At the G0W0@ωB97X-D3(BJ)//ωB97X-D3(BJ) level, gaseous GeHF3 (name: trifluorogermane) shows an E$_B$ of occupied level 1 (numbered from the HOMO, degenerate levels grouped) of 14.7 eV, an E$_B$ of occupied level 2 (numbered from the HOMO, degenerate levels grouped) of 15.5 eV, an E$_B$ of occupied level 3 (numbered from the HOMO, degenerate levels grouped) of 16.1 eV, an E$_B$ of occupied level 4 (numbered from the HOMO, degenerate levels grouped) of 17.3 eV and an E$_B$ of occupied level 5 (numbered from the HOMO, degenerate levels grouped) of 17.5 eV. According to r2SCAN + T-matrix, Er at a substitutional site in diamond (C) (charge +1) (remark: not checked against measurements; rough, as its electronic state depends on the k-points; its structure depends on the supercell's size) has a minimum resonant phonon-scattering frequency, sharp or broad, from the phase shifts δ(ω) of 2.7 THz. According to RPBE on rescaled rev-vdW-DF2 geometries, Nb in place of one Al atom in the top plane of the Al-terminated NiAl(100) surface (remark: the same calculation in rev-vdW-DF2 missed its lab check on pure metals; the clean slab may be magnetic) has a ΔE$_{sub}$ (Nb from Nb(s), Al to Al(s)) of 1.16 eV. According to HSE06, the H interstitial near the SiO$_2$/4H-SiC(1-100) interface (5.6 Å into the 4H-SiC from interface 2, bonded to 1 C at charge +1, bonded to 4 Si at charge -1) (remark: one site in one model; a metastable level; this method missed its lab check; includes rebonding) has an E$_{opt}$(0 → +1) above E$_V$ of 4H-SiC of -0.19 eV, an E(q = +1, geometry of q = 0) − E(q = +1, relaxed geometry) of 2.57 eV and a mass-weighted displacement ΔQ between charge states +1 and 0 of 1.7 amu^½ Å. At the r2SCAN-D4/SMD//B3LYP-D4 level, the F⁻-assisted reaction Si(OSiH$_3$)$_3$-OH + H2O (aq, Si-O cleavage, SiO$_2$ cluster model) (3 further explicit waters, etchant at 1 mol/L, associative path) (remark: this method missed its lab check) shows a Gibbs free energy of the product complex relative to the separated reactants at 25 °C of 15.2 kJ/mol. At the HSE06 level, As incorporated on the Si sublattice paired with Be incorporated on the Si sublattice in 4H-SiC (4H polytype, charge 0, spin 1/2, on the hexagonal site of Si and the quasi-cubic site of Si, about C1 symmetry, nucleus: Si with 4 C at 1.86 to 1.90 Å, 1.86 Å from the atom with the most spin, the 3rd highest in isotropic coupling's size of 3 such) (remark: the isotropic part lacks core polarization) shows a ²⁹Si principal hyperfine coupling constant (smallest in magnitude) of 24.6 MHz, a ²⁹Si hyperfine parameter A$_2$ (principal values ordered by magnitude) of 24.7 MHz and a silicon-29 hyperfine interaction along the principal axis of strongest coupling of 26.3 MHz. At the r2SCAN+rVV10 level, polar orthorhombic (Pca21) Hf$_{0.5}$Zr$_{0.5}$O$_2$ with Sr on 3.12% of the cation sites and compensating vacancies on 1.56% of the O sites ((111) film at -3% biaxial strain, one quasi-random Zr16Hf15SrO63 cell, uniform polarization reversal with oxygen crossing the cation planes, through Pbcm) (remark: this method missed its lab check; real films switch at far lower fields) shows an intrinsic coercive field from max. dE/dP along the path, forward switching of 14.9 MV/cm and an intrinsic coercive field for backward switching, from the steepest slope of the energy path of 18.3 MV/cm. According to HISS, an N dangling bond (backed by two Ga and one Al) with added F near the interface of Si3N4 on the polar faces of Al0.25Ga0.75N (1.1 Å into the Al0.25Ga0.75N from interface 2, the N face, (000-1), of Al0.25Ga0.75N against Si3N4) (remark: one site in one model; one charge is only metastable; a lower structure may be missing; a nearby site is lower; a lower state of another sort isn't counted; involves a charge at which the stack's own anions bond to each other; the carrier is trapped on other atoms nearby; the same calculation in HSE06 missed its lab check) has a trap energy E$_T$ − E$_V$ for the +3/+2 transition, with respect to the Al$_{0.25}$Ga$_{0.75}$N valence band of -0.75 eV.